First-principles data

amorphous SiO2 with 4.1 OH per nm², 3-hexyne adsorbed, 1.45 nm² cell, gas at 10 Pa by transition-state theory on rev-vdW-DF2//r2SCAN+rVV10 (remark: not checked against measurements; one patch of a glass that a learned potential made; the slab has a lower form) → log10 θ_mol,eq (fractional, non-reactive) at 250 °C -5.2